Calculated properties

full-Heusler SnNi2Lu by r2SCAN meta-GGA -> number of 5s electrons per tin atom in filled states 1.3, occupied Sn 5s band centre relative to EF -8.52 eV, number of 5p electrons per tin atom in filled states 3.1, occupied Sn 5p band centre relative to EF -3.67 eV